Simulation summary

Task: estimate the PBE0-D3(BJ) result for the gas-phase reaction ZrCp2(OtBu)2 → ZrCp2(OtBu) + OtBu.
Answer: reactant Zr-O distance to the leaving group 1.933 Å, summed Wiberg-Mayer bond order to the departing ligand 0.96, inverse compliance constant of the breaking bond 326 N/m, sum of Bader atomic charges over the leaving ligand in the reactant -0.65 e and electronic dissociation energy to frozen fragments 448 kJ mol⁻¹

Task: estimate the PBE0-D3(BJ) result for the gas-phase reaction ZrCl3(OtBu) → ZrCl3 + OtBu.
Answer: reactant Zr-O distance to the leaving group 1.856 Å, summed Wiberg-Mayer bond order to the departing ligand 1.21, inverse compliance constant of the breaking bond 472 N/m, sum of Bader atomic charges over the leaving ligand in the reactant -0.52 e and electronic dissociation energy to frozen fragments 521 kJ mol⁻¹

Task: estimate the PBE0-D3(BJ) result for the gas-phase reaction Zr(OMe)4(thf) → Zr(OMe)4 + THF (thf: tetrahydrofuran).
Answer: reactant Zr-O distance to the leaving group 2.436 Å, summed Wiberg-Mayer bond order to the departing ligand 0.20, inverse compliance constant of the breaking bond 44 N/m, sum of Bader atomic charges over the leaving ligand in the reactant 0.03 e and electronic dissociation energy to frozen fragments 84 kJ mol⁻¹

Q: What does PBE0-D3(BJ) give for the gas-phase reaction ZrCl3(OPh) → ZrCl3 + OPh?
A: The reactant Zr-O distance to the leaving group is 1.881 Å, the summed Wiberg-Mayer bond order to the departing ligand is 1.08, the inverse compliance constant of the breaking bond is 431 N/m, the sum of Bader atomic charges over the leaving ligand in the reactant is -0.57 e and the electronic dissociation energy to frozen fragments is 457 kJ mol⁻¹.

Task: estimate the PBE0-D3(BJ) result for the gas-phase reaction Zr(NMe2)2(OH)2 → Zr(NMe2)2(OH) + OH.
Answer: reactant Zr-O distance to the leaving group 1.946 Å, summed Wiberg-Mayer bond order to the departing ligand 0.96, inverse compliance constant of the breaking bond 301 N/m, sum of Bader atomic charges over the leaving ligand in the reactant -0.68 e and electronic dissociation energy to frozen fragments 551 kJ mol⁻¹